{"formula": "YFeCrSi₂", "sg": "#119", "xc": "PBEsol+DMFT", "largest lasting moment of a d shell in the paramagnet [μB]": 1.864, "largest instantaneous moment of a d shell [μB]": 2.619}
{"formula": "LaScNiP₂", "sg": "#186", "xc": "PBEsol+DMFT", "largest lasting moment of a d shell in the paramagnet [μB]": 0.015, "largest instantaneous moment of a d shell [μB]": 1.001, "mass enhancement of the quasiparticles": 1.116}
{"formula": "TiCoNiGa", "sg": "#216", "xc": "PBEsol+DMFT", "largest lasting moment of a d shell in the paramagnet [μB]": 0.464, "largest instantaneous moment of a d shell [μB]": 1.587}
{"formula": "PbPdO₂", "sg": "#74", "xc": "PBEsol+DMFT", "largest lasting moment of a d shell in the paramagnet [μB]": 0.000, "largest instantaneous moment of a d shell [μB]": 0.873}
{"formula": "6H-ZnS", "case": "Mn_Zn center (site 3 of 3), 1 in 18", "xc": "PBEsol+DMFT", "largest lasting moment of a d shell in the paramagnet [μB]": 4.772, "largest instantaneous moment of a d shell [μB]": 4.796}
{"formula": "Zr2FePd", "sg": "P4/mmm", "case": "(110) surface, 6.8 Å film", "xc": "PBEsol+DMFT", "largest lasting moment of a d shell in the paramagnet [μB]": 0.453, "largest instantaneous moment of a d shell [μB]": 1.847, "mass enhancement of the quasiparticles": 1.241}
{"formula": "quaternary Heusler MnRhCoSn", "sg": "#216", "case": "(110) face, 6.4 Å film", "xc": "PBEsol+DMFT", "largest lasting moment of a d shell in the paramagnet [μB]": 3.924, "largest instantaneous moment of a d shell [μB]": 4.016}
{"formula": "ZrNbMn₄", "sg": "#164", "xc": "PBEsol+DMFT", "largest lasting moment of a d shell in the paramagnet [μB]": 2.123, "largest instantaneous moment of a d shell [μB]": 2.874}
{"formula": "TaRh₄Al₅", "sg": "#123", "case": "Co_Al center (site 1 of 3), 1 in 20", "xc": "PBEsol+DMFT", "largest lasting moment of a d shell in the paramagnet [μB]": 1.874, "largest instantaneous moment of a d shell [μB]": 1.964}
{"formula": "ScCoPdAl", "sg": "#216", "case": "neutral V_Co center, 32-atom cell", "xc": "PBEsol+DMFT", "largest lasting moment of a d shell in the paramagnet [μB]": 0.614, "largest instantaneous moment of a d shell [μB]": 1.499}
{"formula": "Ba₂CuAgF₁₂", "sg": "#12", "xc": "PBEsol+DMFT", "largest lasting moment of a d shell in the paramagnet [μB]": 1.549, "largest instantaneous moment of a d shell [μB]": 1.642}
{"formula": "L12 VPd₃", "case": "Ti_V center, 1 in 8", "xc": "PBEsol+DMFT", "largest lasting moment of a d shell in the paramagnet [μB]": 1.697, "largest instantaneous moment of a d shell [μB]": 2.408}